{"formula": "P on the Ni site at the Σ3 (112)[1-10] symmetric tilt grain boundary of CsCl-type NiAl", "case": "boundary loaded with 1.24 solute atoms per nm²", "xc": "DFT (r2SCAN)", "shortest P-Ni distance [Å]": 2.14, "shortest P-Al distance [Å]": 2.37, "Bader charge of the P solute [e]": -1.74, "expansion normal to the boundary, relative to the clean one [Å]": 0.05}